At the DFT-r2SCAN level, BaZrZn₄ (P6/mmm) shows an absorption of a small sphere in water (400 to 700 nm) of 20 μm²/μm³ and an absorption of a small sphere in water (700 to 1350 nm) of 6.1 μm²/μm³.